DFT results

We ran GGA-PBEsol on NbNi2Si in Fm-3m (remark: without LO-TO splitting) and found that its maximum zone-center phonon frequency (no LO-TO splitting) is 266 cm⁻¹.